Simulation summary

According to PET-OMAD-S (machine-learned potential), GaPdCaBa (R3m) has a lowest optical phonon at the zone centre (negative if imaginary) of 55.80 cm⁻¹. According to non-SCC DFTB (tight binding), BN (boron nitride) (F-43m) (+0.75% shear strain between [110] and [001]) has a lowest optical phonon at the zone centre (negative if imaginary) of 854.3 cm⁻¹. According to r²SCAN, SnCu<sub>4</sub> (I4/m) (+1.6% biaxial strain in the (001) plane, other dimensions held) has a lowest optical phonon at the zone centre (negative if imaginary) of 90.46 cm⁻¹. At the HSE12s+SOC level, WPt2In (P4/mmm) shows a lowest optical phonon at the zone centre (negative if imaginary) of 78.38 cm⁻¹. At the DFT-LDA level, Pb<sub>2</sub>TeCl<sub>2</sub> (P-3m1) shows a lowest optical phonon at the zone centre (negative if imaginary) of 51.81 cm⁻¹. At the GGA-PBEsol level, ZnSrAsF (P4/nmm) (on the lattice of BaZnAsF) (remark: doubtful) shows a lowest optical phonon at the zone centre (negative if imaginary) of 49.53 cm⁻¹. According to HSE, wolframite-type magnesium wolframate (P2/c) (+2% biaxial strain in the (001) plane, other dimensions held) has a lowest optical phonon at the zone centre (negative if imaginary) of 85.61 cm⁻¹. At the HSE level, Tl<sub>3</sub>AsSe<sub>3</sub> (thallium arsenic selenide) (R3m) (at 1 GPa) shows a lowest optical phonon at the zone centre (negative if imaginary) of 17.84 cm⁻¹. According to r²SCAN, SnTlCsF<sub>6</sub> (P312) has a lowest optical phonon at the zone centre (negative if imaginary) of -39.85 cm⁻¹, a mean electronic relative permittivity of 2.106, a long-wavelength refractive index (mean over directions) of 1.451 and a birefringence (extraordinary less ordinary index) of -0.073. According to r²SCAN, SnAuSb (P3m1) (at 1.5 GPa) has a lowest optical phonon at the zone centre (negative if imaginary) of 91.54 cm⁻¹. According to HSE06+D3, CNH6F (R3m) has a lowest optical phonon at the zone centre (negative if imaginary) of 125.6 cm⁻¹. According to HSE12, L12 Rh<sub>3</sub>V (-0.75% uniaxial strain along [111]) has a lowest optical phonon at the zone centre (negative if imaginary) of 122.0 cm⁻¹. According to HSE, InRh<sub>3</sub>Mg<sub>2</sub> (Cmmm) (-2.25% uniaxial strain along [100], other dimensions held) has a lowest optical phonon at the zone centre (negative if imaginary) of 95.99 cm⁻¹. At the HSE level, Ir<sub>2</sub>LaP<sub>2</sub> (I4/mmm) (at 6 GPa) shows a lowest optical phonon at the zone centre (negative if imaginary) of 87.40 cm⁻¹. According to GGA-PBEsol, Pb<sub>4</sub>SrBaTe<sub>6</sub> (C2/m) (-2.4% uniaxial strain along [010]) has a lowest optical phonon at the zone centre (negative if imaginary) of 32.10 cm⁻¹. At the r²SCAN level, GaHg<sub>2</sub>CuTe<sub>3</sub>S (Cm) (+1.2% biaxial strain in the (001) plane) shows a lowest optical phonon at the zone centre (negative if imaginary) of 32.03 cm⁻¹.